Li$_2$C$_2$N$_8$·2H$_2$O (P$\bar{1}$); r2SCAN+rVV10; volume per atom: 10 Å3/atom
YPd$_3$Au$_2$ (Cmmm); r2SCAN; theoretical E$_{gap}$ with SO coupling: 0.00 eV
Y$_2$ScTe (Amm2); r2SCAN+rVV10; average QTAIM charge of Y: 0.98 e; average QTAIM charge of Sc: -0.14 e; average QTAIM charge of Te: -1.81 e
Na6Po2O (P-3m1); r2SCAN; VB1–VB2 splitting: 0.32 eV
Eu3NbN4 (Fmm2); HSE06; theoretical E$_{gap}$: 0.0 eV
Ag$_3$InZrTe$_4$ (P$\bar{4}$3m); HSE06; theoretical E$_{gap}$: 1.9 eV
BaTa$_4$O$_6$ (P4/mmm); r2SCAN; resistivity–mean free path product along the worst axis: 31.1 ×10⁻¹⁶ Ω m²
ScCuAl$_2$ (Cmcm); r2SCAN; resistivity–mean free path product along the worst axis: 25.9 ×10⁻¹⁶ Ω m²